Computed values

[rev-vdW-DF2//r²SCAN+rVV10] bare Ru(0001), reaction HexSH → C6H13S* + H* (by C-H scission; HexSH = hexanethiol), 1.01 nm² cell (remark: not checked against measurements): reaction energy from the separated reactants to the adsorbed products, with the surface annealed = -2.19 eV